r2SCAN+rVV10 predicts that an unsupported ($\bar{1}$11) nanosheet comprising 6 cationic layers of m-ZrO$_{2}$ (P21/c) (bare, Y_Zr (1) with H_i (1) per 44 Å² cell, both in the surface cation layer) (remark: not checked against measurements) has an average bond-vector distortion on doping, cation layer 1 counted from the dopant side of 0.20 Å, an average bond-vector distortion on doping, cation layer 2 counted from the dopant side of 0.06 Å, an average bond-vector distortion on doping, cation layer 3 counted from the dopant side of 0.02 Å, an average bond-vector distortion on doping, cation layer 4 counted from the dopant side of 0.01 Å, an average bond-vector distortion on doping, cation layer 5 counted from the dopant side of 0.00 Å and an average bond-vector distortion on doping, cation layer 6 counted from the dopant side of 0.00 Å.
optB88-vdW//rev-vdW-DF2 predicts that the reaction Al(C2H5)2(acac)* → Al(C2H5)(acac)* + C2H5* on Al/Ru-terminated RuAl(110) (acac: acetylacetonate) (remark: the same calculation in rev-vdW-DF2 missed its lab check) has an activation barrier relative to the adsorbed reactant of 0.08 eV and an apparent activation barrier, referenced to the gas-phase reactant of -2.33 eV.
r2SCAN predicts that InAs (F$\bar{4}$3m) (tensile axis [100], superimposed isotropic tension held at 2 GPa, remaining stresses relaxed, with the hydrostatically expanded crystal as the stress and strain reference) has a volume change at 1% tensile strain of 0.4 %, a volume change at 2.5% tensile strain of 0.9 %, a volume change at 5% tensile strain of 1.9 %, a volume change at 7.5% tensile strain of 2.9 %, a volume change at 10% tensile strain of 4.1 % and a volume change at 12.5% tensile strain of 5.4 %.
HSE06 predicts that the complex formed by a La atom occupying a Zr lattice site and a Ta atom occupying a Zr lattice site (LaZr–TaZr) in monoclinic ZrO$_{2}$ (charge +1, spin 1/2, about C1 symmetry, nucleus: Zr with 7 O at 2.01 to 2.38 Å, 2.22 Å from the atom with the most spin) (remark: not checked against measurements; a lower, rearranged state exists) has a quadrupole interaction constant eQV_zz/h for zirconium-91 of 28.8 MHz and a η$_{Q}$ of 0.75.
HSE06 gives a Ti atom occupying a B lattice site (TiB) in BN (F$\bar{4}$3m) (charge-state-specific ground-state geometry) (remark: not checked against measurements) a relaxation volume of the defect with charge -1, electron chemical potential at the VBM of 13.3 Å3, a relaxation volume ΔV$_{rel}$ of the -1 charge state, Fermi energy at the conduction band edge of 12.7 Å3, a biaxial strain coefficient of the formation energy ((001) plane, tensile strain positive) in charge state -1, Fermi energy at the valence-band maximum of -521 meV/% and a dE_f/dε (uniaxial stress ∥ [110], tensile ε > 0, q = -1, E$_{F}$ = E$_{VBM}$) of -263 meV/%.
DD-PBE0 on HSE06 geometries gives the complex formed by a N atom occupying an O lattice site and a N atom occupying an O lattice site (NO–NO) in alpha-quartz GeO$_{2}$ (charge -1, spin 1/2, about C1 symmetry, nucleus: O with 2 Ge at 1.72 to 1.79 Å, 5.78 Å from the atom with the most spin) (remark: this charge is never the stable one) an isotropic hyperfine parameter a for ¹⁷O of -5.63 MHz, a ¹⁷O anisotropic HFCC A$_{aniso}$ (A∥ = A$_{iso}$ + 2A_aniso) of -0.72 MHz, a ¹⁷O quadrupole coupling constant of -8.03 MHz and a spin density integrated over the atom's Voronoi cell of 0.004 electrons.
HSE06 ΔSCF on r2SCAN geometries gives the complex formed by a Be atom occupying an In lattice site and a Se atom occupying a P lattice site (BeIn–SeP) in zinc-blende InP (charge 0, atom: In with 3 P at 2.54 to 2.55 Å and 1 Se at 2.71 Å, 2.7 Å from the defect) (remark: such values missed their lab check, which had only other elements; one k-point can split like atoms by about 0.3 eV) a ΔE$_{B}$(In 3d) relative to the perfect crystal of 0.29 eV.
ωB97M-V/C-PCM//B3LYP-D4 with no outer waters and a literature proton hydration energy gives the aqueous equilibrium [Zr(C2H5NO2)(OH)2(H2O)4]²⁺ ⇌ [Zr(C2H4NO2)(OH)2(H2O)3]⁺ + H2O + H⁺ (ligand, in any protonation state: glycinate) (remark: the same calculation in ωB97M-V/SMD missed its lab check) a pKa (25 °C) of -4.5.
HSE06 on r2SCAN geometries gives a Ga atom (bonded to 4 O; 3.39 Å from the defect) at an O vacancy (charge +2; the missing O was bonded to 2 Ga and 1 Zn; nearest metals Ga at 2.0 Å, Ga at 2.3 Å, Zn at 2.5 Å, Ga at 3.1 Å and Ga at 3.4 Å) in amorphous gallium zinc oxide with an atomic Ga:Zn ratio of 2:1 (remark: such values missed their lab check; a learned potential made the glass; includes a lasting rearrangement of the glass) a ⁷¹Ga NMR quadrupolar coupling parameter C_Q of -17.5 MHz.
HSE06 gives V_As near the In$_{0.5}$Ga$_{0.5}$As/InP(001) interface, with the In$_{0.5}$Ga$_{0.5}$As pseudomorphic (in the In$_{0.5}$Ga$_{0.5}$As, 6.6 Å away from interface 1, site bonded to 2 gallium and 2 indium atoms) (remark: one site in one model) a total spin magnetization in charge state +3 of 0.00 μB and a minimum indium–indium separation across the vacancy in the +3 charge state of 5.00 Å.
LAK on r2SCAN geometries gives an O atom (bonded to 3 In and 1 Ga; to 3 In without the defect; 3.94 Å from the defect) at an O vacancy (charge +2; the missing O was bonded to 1 In and 2 Ga; nearest metals In at 2.3 Å, Ga at 2.3 Å, Ga at 2.4 Å, In at 2.9 Å and In at 3.4 Å) in amorphous In-Ga-Zn oxide (In:Ga:Zn = 3:2:1) (remark: such values missed their lab check; a learned potential made the glass; includes a lasting rearrangement of the glass) a ¹⁷O quadrupolar coupling constant C_Q of -1.80 MHz.
RPBE//r2SCAN+rVV10 predicts that the reaction O-W(NtBu)2(NMe2)* + H2S → O-W(NtBu)2(SH)* + HNMe2 (co-reactant's ligand exchange; following O-H* + W(NtBu)2(NMe2)2 → O-W(NtBu)2(NMe2)* + HNMe2; the grafted W is bonded to one O of the surface) on SiO$_{2}$(101) (α-cristobalite, 4.9 single silanols/nm²) (lateral cell size 1.63 nm²) (remark: not checked against measurements) has an E$_{ads}$ before reaction (negative = bound) of -0.06 eV, an overall reaction energy ΔE (isolated reactants → isolated products) of -0.28 eV, an energy of reaction with all products still adsorbed, relative to the isolated reactants of 0.18 eV and an energy required to desorb the gaseous product of -0.46 eV.
harmonic transition-state theory on r2SCAN+rVV10//rev-vdW-DF2 predicts that conversion of surface-bound cyclo[CCCH$_{2}$CH$_{2}$CCCHCH] to cyclo[CCCH$_{2}$CHCCCHCH] by O adatoms, with OH* as co-product, on Ir(100) (remark: the same calculation in rev-vdW-DF2 missed its lab check on barriers) has a log10(k$_{f}$/s⁻¹) at 200 °C, per site at unit coverages of 1.8, a log10(k$_{f}$/s⁻¹) at 300 °C, per site at unit coverages of 3.8, a log10(k$_{f}$/s⁻¹) at 400 °C, per site at unit coverages of 5.2 and a log10 of the reverse rate constant in s⁻¹ at 300 °C, per site at unit coverages of 2.0.
HISS predicts that interstitial O near the interface of amorphous La2O3 on amorphous SiO2 (2.0 Å into the amorphous SiO2 from interface 1, bonded to 1 La + 1 O + 1 Si at charge 0, bonded to 2 Si at charge -2, Fermi level at the VBM of amorphous La2O3, against O2 molecules) (remark: one site in one model; includes a wider rearrangement of the stack; not checked against measurements) has a formation energy, charge state -2 of 4.03 eV.
HSE06 ΔSCF on r2SCAN geometries gives an O atom (neighbours Ga at 1.83 Å (which has 4 O), Zn at 1.88 Å (4 O), In at 2.26 Å (5 O); 3.76 Å from the defect) at an O vacancy holding two H (charge 0; as two H on metals; the missing O was bonded to 1 In and 3 Zn; nearest metals Zn at 1.8 Å, In at 1.9 Å, Zn at 2.0 Å, Zn at 3.2 Å and Zn at 3.2 Å) in low-density a-InGaZnO$_{4}$ (ρ = 4.75 g/cm³) (remark: not checked against measurements; a learned potential made the glass; includes a lasting rearrangement of the glass) an oxygen 1s core-level binding energy minus its mean value in the film without defects of -0.89 eV.
r2SCAN predicts that a Ga atom (bonded to 4 O; to 5 O without the defect; 3.42 Å from the defect) at an O vacancy (charge +2; the missing O was bonded to 1 In and 2 Ga; nearest metals Ga at 2.4 Å, In at 2.5 Å, Ga at 3.4 Å, In at 3.4 Å and Ga at 3.4 Å) in amorphous In-Ga-Zn-O (In:Ga:Zn = 2:3:1) (remark: not checked against measurements; a learned potential made the glass; includes a lasting rearrangement of the glass; without the cell's charged background, about 0.2 eV higher per unit of positive charge; with the core hole its sign may differ) has a Ga 1s binding energy shift in the initial-state approximation, relative to the Ga mean in the pristine film of 0.00 eV and a defect-induced initial-state shift in the Ga 1s binding energy of the same atom of 0.11 eV.
DD-PBE0 on HSE06 geometries gives the complex formed by a La atom occupying a Hf lattice site and Cu in an interstitial position ($\mathrm{La_{Hf}}$–$\mathrm{Cu_{i}}$) in baddeleyite-type HfO$_{2}$ (charge -1, spin 1/2, about C1 symmetry, nucleus: La with 7 O at 2.24 to 2.46 Å, part of the defect, 3.05 Å from the atom with the most spin) (remark: this charge is never the stable one) a spin density integrated over the atom's Voronoi cell of 0.000 electrons.
HSE06 predicts that a Fe atom occupying a Mg lattice site (FeMg) in rock-salt MgO (charge -1, spin 3/2, about D2h symmetry, nucleus: Mg with 6 O at 2.00 to 2.11 Å, 4.22 Å from the atom with the most spin, mean of 4 alike) (remark: the isotropic part lacks core polarization) has an isotropic HFCC of magnesium-25 of -0.74 MHz and a b(²⁵Mg) = (A∥ − a)/2 of -0.10 MHz.
HSE06 gives the complex formed by a Cl atom occupying a C lattice site and a Ti atom occupying a Si lattice site (ClC–TiSi) in 4H-SiC (4H polytype, charge -1, spin 1, on the quasi-cubic site of C and the quasi-cubic site of Si, about Cs symmetry, nucleus: Si with 4 C at 1.81 to 1.91 Å, 3.17 Å from the atom with the most spin, mean of 4 alike) (remark: the isotropic part lacks core polarization) a ²⁹Si principal hyperfine coupling constant (smallest in magnitude) of -7.75 MHz, a ²⁹Si A-tensor principal component of second-largest magnitude of -8.54 MHz and a ²⁹Si principal hyperfine coupling constant of largest magnitude of -9.86 MHz.
LC-ωPBE + transition-state theory with a kT/h prefactor predicts that a Si-centred dangling bond with O₂Si back-bonds near the interface of SiO$_{2}$ grown on Si(111) (1.4 Å into the amorphous SiO2 from interface 1, total charge 0, reaction: Si• + H2O → Si-OH + H) (remark: one path at one site in one model; the bonds that change differ from those named; the released atom ends up bonded, not free; an end point may not be fully relaxed; the path dips below its end; only one step of a longer route, starting from an intermediate; not checked against measurements) has a common logarithm of the zero-point-corrected back-reaction rate in s⁻¹ at 125 °C of 4.4 and a common logarithm of the zero-point-corrected back-reaction rate in s⁻¹ at 400 °C of 8.1.
r2SCAN+rVV10 predicts that the etch step (*Ge)2(*GeF)GeF + F(g) → (*Ge)2GeF2 + *GeF• (F• breaking the Ge-Ge dimer bond) on Ge(100) 2×1 with both atoms of every dimer bearing one F (A = 1.28 nm² per surface cell) has a ΔZPE of reaction (separated reactants → product) of 0.04 eV.
HSE06+rVV10 on r2SCAN+rVV10 geometries gives one Cs atom on free-standing monolayer 1H-MoS$_{2}$ with O substituting both S atoms of one column (remark: the same calculation in r2SCAN+rVV10 missed its lab check) a binding energy at the most stable site, relative to the free atom (positive = bound) of 2.66 eV, an E$_{TS}$ (through-sheet penetration, free atom = 0) of 8.83 eV, an energy of the lowest-energy site referenced to the adatom on the pristine sheet of -0.49 eV and an energy of the penetration transition state referenced to the adatom on the pristine sheet of 11.00 eV.
r2SCAN+rVV10 predicts that the band of the bend of SiH bonded to three Si (24 modes per cell) on fully H-covered Si(110) surface (one terminal H per first-layer Si) (A$_{cell}$ = 1.3 nm²) (remark: not checked against measurements) has an IR intensity per cell from the dynamic dipole normal to the surface of 14 km/mol.
rev-vdW-DF2 predicts that the reaction Rh(EtCp)(cod)* → Rh(cyclo[CCH2CH2CHCHCH2CH2CH])(EtCp)* + H* on Rh(211) precovered with 7.9 O per nm² (1.78 nm² cell, cod: 1,5-cyclooctadiene) (remark: the layer rearranges into a higher form than its reference, and a lower one may exist) has a r(C···H) of the scissile bond in the transition structure of 1.57 Å, a magnitude of the imaginary vibrational wavenumber at the saddle point, slab kept rigid of 393 1/cm, a net QTAIM charge on the adsorbate in the transition state of 0.42 e and a ZPE(TS) − ZPE(reactant state) of -0.25 eV.